crystal, space group, theory, energy of formation [eV per atom]
rhombohedral Hf2CN, R-3m, r2SCAN, -1.58